First-principles data

hybrid DFT (HSE06) gives Li on Ga's site next to P on N's site in wurtzite GaN [P63mc] (charge -1, spin 1/2, about C3v symmetry, nucleus: Ga with 3 N at 1.93 to 1.95 Å and 1 P at 2.24 Å, 2.24 Å from the atom with the most spin, mean of 3 alike) a nuclear quadrupole coupling constant (NQCC) of gallium-69 of -7.23 MHz, an asymmetry parameter η of 0.34, a net unpaired spin inside the atomic Voronoi polyhedron of 0.017 electrons, a site-projected net spin of s character (PAW sphere) of -0.001 electrons, an atomic p spin population ρ_p (PAW sphere) of 0.003 electrons and an integrated d spin density inside the atomic PAW sphere of 0.005 electrons.
rev-vdW-DF2 predicts that the reaction Ir(MeCp)(cod)* → Ir(cyclo[C(CH2)CHCHCHCH])(cod)* + H* on Ir(211) precovered with 1.1 (MeCp) per nm² (1.82 nm² cell, cod: 1,5-cyclooctadiene) (remark: this method missed its lab check on clean surfaces' barriers) has an E_a,app (from the gas-phase reactant) of -3.37 eV.
ωB97M-V/SMD//B3LYP-D4 predicts that the aqueous cleavage of the Si-O bond of SiF-O at a corner of the prism Si6O9, on the edge between its two triangles, whose other corners bear H (a cluster model of SiO2) by acid hydrolysis with H3O⁺ (3 further explicit waters, etchant at 1 mol/L, associative path) (remark: this method missed its lab check; a structure keeps a stray imaginary mode; probably too high, as the hydronium must stay beside the bond) has a Gibbs free energy of the fourth transition state (Si-O bond cleavage) relative to the separated reactants at 25 °C of 101.9 kJ/mol.
PBEsol on HSE06 geometries gives Cu on Si's site in 3C-SiC [F-43m] (3C polytype, charge +1, spin 1, about C3v symmetry, nucleus: C with 3 Si at 1.89 Å and 1 Cu at 2.03 Å, 2.03 Å from the atom with the most spin) an isotropic HFCC for ¹³C of 1.68 MHz, a dipolar ¹³C hyperfine coupling constant T (A∥ = a_iso + 2T) of -0.06 MHz and a net unpaired spin inside the atomic Voronoi polyhedron of 0.059 electrons.